Calculated properties

amorphous SiO2 with a methylated surface, used as a model of SiOCH, having 2.8 Si-CH3 and 1.4 OH per square nanometer, reaction O-H* + Ru(tmm)(CO)3 → O-Ru(CO)3(tmm·H)* (Ru(tmm)(CO)3 = tricarbonyl(trimethylenemethane)ruthenium) at a full inhibitor layer of 1,3-dimethylimidazol-2-ylidene (bound by IMe + H* → C5H9N2*; 0.7 per nm²), 1.45 nm² surface unit cell by ωB97M-V//r2SCAN+rVV10 (remark: not checked against measurements; from a constrained structure, not a true saddle; one patch of a glass that a learned potential made; the slab may have a lower form; the true top may be higher) => ΔETS (vs. separated reactants) 0.61 eV, surface reaction barrier starting from the adsorbed state 1.20 eV, shift of the transition-state energy by the inhibitor, inhibited less uninhibited surface, each at its best site -0.02 eV
a-Al2O3 with an OH site density of 7.2 sites/nm², reaction O-H* + Mo(NMe2)4 → O-Mo(NMe2)3* + HNMe2 (Mo(NMe2)4 = tetrakis(dimethylamido)molybdenum) at a full inhibitor layer of acetylacetone (enol) (bound by Hacac + OH* → C5H7O2* + H2O; 3.6 per nm²), 1.11 nm² surface unit cell by rev-vdW-DF2//r2SCAN+rVV10 (remark: not checked against measurements; a surface atom is drawn up, over an unknown barrier; an unconfirmed saddle; one patch of a glass that a learned potential made; the slab has a lower form) => ΔETS (vs. separated reactants) 2.69 eV, surface reaction barrier starting from the adsorbed state 3.27 eV, shift of the transition-state energy by the inhibitor, inhibited less uninhibited surface, each at its best site 3.58 eV
amorphous Si3N4 film surface with NH2 and NH site densities of 4.3 and 4.3 nm⁻², respectively, reaction [C5HF6O2]* + HfCp(NMe2)3 → NMe2* + [C5HF6O2]Hf(C5H5)(NMe2)2 (HfCp(NMe2)3 = (cyclopentadienyl)tris(dimethylamido)hafnium) at a full inhibitor layer of hexafluoroacetylacetone (enol) (bound by Hhfac + NH2* → C5HO2F6* + NH3; 1.7 per nm²), less one molecule per cell,, 1.16 nm² surface unit cell by optB88-vdW//r2SCAN+rVV10 (remark: not checked against measurements; a higher saddle may lie on the way; from a constrained structure, not a true saddle; its edge-sharing tetrahedra may be unusually reactive; one patch of a glass that a learned potential made; other bonds change too; the slab has a lower form) => ΔETS (vs. separated reactants) 1.10 eV, surface reaction barrier starting from the adsorbed state 2.49 eV
Ru (0001), bare, reaction [C6H4N3]H* + Hf(NMe2)4 → [C6H4N3]Hf(NMe2)3* + HNMe2 (Hf(NMe2)4 = tetrakis(dimethylamido)hafnium) at a full inhibitor layer of benzotriazole (bound by benzotriazole → C6H5N3*; 1.9 per nm²), 1.57 nm² surface unit cell by r2SCAN+rVV10 (remark: not checked against measurements; a higher saddle may lie on the way) => ΔETS (vs. separated reactants) -0.93 eV, surface reaction barrier starting from the adsorbed state 0.47 eV
W (110), bare, reaction [C2H5O]* + Ru(tmm)(CO)3 → [C2H5O]Ru(tmm)(CO)2* + CO (Ru(tmm)(CO)3 = tricarbonyl(trimethylenemethane)ruthenium) at a full inhibitor layer of ethanol (bound by EtOH → C2H5O* + ½ H2; 6.7 per nm²), 1.48 nm² surface unit cell by r2SCAN+rVV10 (remark: not checked against measurements; from a constrained structure, not a true saddle) => ΔETS (vs. separated reactants) 5.05 eV, surface reaction barrier starting from the adsorbed state 5.46 eV